Simulation summary

cubic Ta2NaRbO6 (space group Fm-3m) was studied in r2SCAN, where its net magnetic moment μ equals 0.00 Bohr magnetons per atom.
rhombohedral NaF3 (space group R-3m) was studied in PBE, where its formation energy equals -1.39 eV/atom.